First-principles data

We ran r²SCAN on r²SCAN+rVV10 geometries on an O atom (bonded to H and O, and to Hf of the surface) of intact adsorbed H2O2 on hydroxylated (001) face of monoclinic-phase HfO2 bearing 7.6 bridging OH groups per square nanometer (surface coverage 0.95 nm⁻²) (remark: less sure, as electrons probably drifted into a level that the hole pulls down) and found that its atoms-in-molecules (AIM) charge on O with the core vacancy present and its charge counted is -0.49 e and its Bader electrons gained by the adsorbate upon core-hole creation (overestimates the charge transfer) is 0.32.
We ran r²SCAN on the complex formed by Zn incorporated on the In sublattice and Zn incorporated on the In sublattice (ZnIn–ZnIn) in bixbyite In2O3 (charge 0, on the In site with 6 O at 2.13 to 2.23 Å, atom: O with 1 O at 1.52 Å, 1 Zn at 2.06 Å and 2 In at 2.43 to 2.45 Å, 2.1 Å from the defect) and found that its ground-state partial charge on oxygen from Bader analysis is -0.72 e and its O Bader charge variation ΔQ with respect to the perfect lattice is 0.57 e.
We ran r²SCAN on r²SCAN+rVV10 geometries on a surface O atom (bonded to 4 La; 3.4 Å below the adsorbate-free surface's top heavy atom) beside reacted SiCl4 (split into Cl3Si (on O) and Cl (on La)) on hydroxylated hexagonal La2O3(0001) (10.0 OH/nm²) (surface coverage 0.83 nm⁻²) (remark: one of several forms of this termination; the surface is metastable, as it has a lower form; other products may be lower; a little less sure, as it converged slowly) and found that its atoms-in-molecules (AIM) charge on O with the core vacancy present and its charge counted is -0.86 e.
We ran r²SCAN on r²SCAN+rVV10 geometries on a surface O atom (bonded to Si, and to Ga of the adsorbate; 0.4 Å below the adsorbate-free surface's top heavy atom) beside the adsorbed product of the step O-GaCl2* + Sb(SiMe3)3 → O-GaCl(Sb(SiMe3)2)* + SiMe3Cl (earlier: GaCl3 monomer binds at O-H and loses Cl as HCl) on α-cristobalite SiO2(101) with 4.9 Q³ silanols/nm² (surface coverage 0.61 nm⁻²) (remark: the product may have lower forms) and found that its initial-state Bader charge of O (no core hole) is -1.48 e.
We ran r²SCAN on the complex formed by F incorporated on the O sublattice and Ti incorporated on the Zr sublattice (FO–TiZr) in monoclinic ZrO2 (+1 charge state, on the oxygen site with 3 zirconium neighbors between 2.05 and 2.16 Å) and found that its O Bader charge (one atom, 3.0 Å from the defect center) is -1.31 e, its O Bader charge (one atom, 3.1 Å from the defect center) is -1.30 e, its Zr Bader charge (one atom, 3.2 Å from the defect center) is 2.68 e, its O Bader charge (one atom, 3.2 Å from the defect center) is -1.30 e, its partial charge q from Bader analysis of one O atom 3.3 Å away from the defect center, the lower in signed value of 2 types there is -1.36 e and its Bader charge of one O atom 3.3 Å from the defect center (higher value of the 2 types at that distance) is -1.30 e.
When a surface O atom (bonded to H and Al, and to Al of the adsorbate; accepting an H bond from O; level with the adsorbate-free surface's top heavy atom) beside reacted AlMe3 (split into C2H6Al (on Al and O) and CH3 (on Al)) on hydroxylated α-Al2O3(1-102), with 4.1 terminal OH and 4.1 bridging OH per nm² (coverage 0.82 per nm²) is calculated with r²SCAN on r²SCAN+rVV10 geometries (remark: other products may be lower), the initial-state Bader charge of O (no core hole) is -1.48 e and the atoms-in-molecules (AIM) charge on O with the core vacancy present and its charge counted is -0.89 e.
When an O atom (bonded to O, and to Ga of the surface) of intact adsorbed O3 on bare In0.5Ga0.5As (110) substrate (surface coverage 0.69 nm⁻²) is calculated with r²SCAN on r²SCAN+rVV10 geometries (remark: the alloy is an ordered stand-in; at best metastable, as a reacted form is lower), the initial-state Bader charge of O (no core hole) is -0.56 e.
When Co on Mg's site in MgO (Fm-3m) (charge +1) is calculated with r²SCAN (remark: the ground state's spin is unsure), the O Bader charge averaged over 6 atoms located 2.0 Å from the center of the defect is -1.49 e, the Mg Bader charge averaged over 9 atoms located 3.0 Å from the center of the defect is 1.67 e and the Mg Bader charge averaged over 2 atoms located 4.2 Å from the center of the defect is 1.67 e.